Computed values

Compound	Symmetry	Case	Functional	Ionization energy [eV]
Cu2GeS3 (100) surface	Imm2	7.5 Å thick	r2SCAN+SOC	5.3
HgSrO2	-	(11-20) film, thickness: approx. 12 Å	optB88-vdW	4.1
TiLu2MgO6 (010) surface	P21/c	11.1 Å thick	HSE06 hybrid DFT	7.1
Sn2GeSi (110) surface	I-42d	H-terminated 4.3 Å slab	PBEsol+D3(BJ)	4.9
SnSSe	P2/m	sheet, 2L	r2SCAN meta-GGA	6.5
Na2KP (110) surface	Fm-3m	10.1 Å thick	DFT (PBEsol)	2.6
HfSSe	C2/m	sheet, 2 layers	vdW-DF-cx	5.9
Na3LuCl6	R-3	(11-20) surface, 14.0 Å film	DFT (PBEsol)	7.1
ZnLiNaTe2 (11-20) surface	P3m1	6.6 Å thick	MS-B86bl	5.1
LaKSSe (11-20) surface	R3m	4.3 Å thick	HSE06 hybrid DFT	5.4
Ba4Bi2S	C2/m	(100) surface, 12.3 Å film	DFT (PBEsol)	2.3
PbLiCsSe2 (100) surface	C2/m	7.6 Å thick	DFT (PBEsol)	4.3